{"formula": "trigonal Se", "sg": "P3₁21", "xc": "PET-MAD-S 1.6+D3(BJ) (machine-learned potential)", "remark": "without LO-TO splitting", "highest-frequency Γ mode without LO–TO splitting [1/cm]": 221, "experiment": "highest zone-centre phonon = 237 cm⁻¹ (trigonal, A1 Raman)"}